Computed values

Q: What does revTPSS give for the (110) surface of TiSnS4 (Imma) (7.5 Å film)?
A: The ionization energy is 6.21 eV.

Q: What does rev-vdW-DF2 give for Sn4S4Se3Te (Pm)?
A: The DOS within ~0.4 eV of E_F is 0.123 states/eV per atom.

Q: What does r²SCAN+D3(BJ) give for a nanosheet of O3-nickel dioxide (2 layers)?
A: The calculated E_g^dir is 1.819 eV.

Task: estimate the AM05 result for W substituting for Mo in Mo4AlS8 (F-43m) (1 in 8).
Answer: DOS within ~0.4 eV of E_F 0.519 states/eV per atom, total magnetic moment per cell 0.000 Bohr magnetons and max. atomic spin moment m_s 0.001 Bohr magnetons

Task: estimate the rVV10 result for neutral S on the W site (SW) in ordered W0.5Mo0.5S2 (P-6m2) (24-atom cell, from the pure elements).
Answer: defect formation energy 5.44 eV

Task: estimate the optB88-vdW result for a (100)-oriented surface of SnMnTl2Te4 (I-42m) (12.6 Å film) (remark: not the ground state; doubtful: it includes the strain energy of another functional's geometry).
Answer: surface formation energy 0.31 J/m^2

Q: What does GGA-PBEsol give for a (110)-oriented surface of In2AgSc3 (P4/mmm) (4.7 Å film)?
A: The DOS within ~0.2 eV of E_F is 1.248 states/eV per atom.

Q: What does AM05 give for an Au atom occupying a Zn lattice site (AuZn) (site 2 of 2) in ZnHgCdS3 (Pmm2) (1 in 4) (remark: doubtful)?
A: The total magnetic moment per cell is 0.000 Bohr magnetons and the max. atomic spin moment m_s is 0.000 Bohr magnetons.